Simulation summary

crystal	symmetry	method	lowest photon energy with direct absorption coefficient α$_{dir}$ ≥ 1 μm⁻¹ [eV]	computed absorption edge offset above E$_g$ [eV]	lowest photon energy with direct absorption coefficient α$_{dir}$ ≥ 10 μm⁻¹ [eV]	589 nm absorption coefficient due to k-conserving transitions [per μm]	photovoltaic efficiency limit of a 0.5 μm film from direct optical transitions [%]
Na2MnCrF7	P3121	r2SCAN+U shifted to the HSE06 gap	4.46	0.01	4.75	0.00	0.0